Compound	Space group	Case	Method	Mean transverse strain [%]
tetragonal Ta2WRu	P4/mmm, No. 123	ε_[110] = -3%, uniaxial	PBEsol	1.072
hexagonal LaRu3Si2	P6/mmm, No. 191	ε_[0001] = +1.5%, uniaxial	PBE	-0.582
rhombohedral NaH6TeO6F	R3, No. 146	ε_[0001] = -2.4%, uniaxial	PBE	0.924
MoNbN2	P-6m2	+0.8% uniaxial strain along [0001]	PBE	-0.188
trigonal EuGeN2	P3m1, No. 156	ε_[1-100] = -1.2%, uniaxial	PBEsol	0.431
rhombohedral LiAgCl2	R-3m, No. 166	ε_[0001] = -3%, uniaxial	r2SCAN	1.260
tetragonal Mn2AuZn	P4/mmm, No. 123	ε_[110] = +1%, uniaxial	PBEsol	-0.284
Na3Li2F5	R-3m	+3% uniaxial strain along [0001]	PBEsol	-0.683
rhombohedral IrAl3	R-3m, No. 166	ε_[1-100] = -0.8%, uniaxial	r2SCAN	0.162
rhombohedral BaTiO3	-	ε_[0001] = -3%, uniaxial	PBEsol	0.429
rhombohedral Al8BC5	R-3m, No. 166	ε_[0001] = -0.8%, uniaxial	PBEsol	0.143
rhombohedral Zr3O	R32, No. 155	ε_[11-20] = -1%, uniaxial	LDA	0.337
1T-SnSe2	P-3m1, No. 164	ε_[1-100] = -2.25%, uniaxial	PBE+D3(BJ)	0.727
Li2TaNbO6	R-3	+0.75% uniaxial strain along [1-100]	PBE	-0.163
rhombohedral SnPbGe2	R3m, No. 160	ε_[0001] = -0.5%, uniaxial	PBE	0.107
rhombohedral Pt3Pb2TeS	R3m, No. 160	ε_[0001] = -0.5%, uniaxial	PBE	0.287
InGa3P4	R3m	-1.2% uniaxial strain along [1-100]	PBE	0.270
SnSiGe2	P3m1	+3.6% uniaxial strain along [1-100]	PBE	-0.753
trigonal Ti4In2CN	P-3m1, No. 164	ε_[11-20] = -3%, uniaxial	PBEsol	0.660
trigonal Ga2TeSe	P-3m1, No. 164	ε_[0001] = -3.6%, uniaxial	PBE+D3(BJ)	0.513
tetradymite-type Sb2SeTe2	-	ε_[0001] = +3.6%, uniaxial	PBE+D3(BJ)	-0.739
tetragonal PbTiO3	-	ε_[110] = -0.8%, uniaxial	PBEsol	0.736
rhombohedral perovskite LaAlO3	-	ε_[1-100] = +0.8%, uniaxial	LDA	-0.224
trigonal Au3In4Sn2	P-3m1, No. 164	ε_[0001] = +1.5%, uniaxial	r2SCAN	-0.532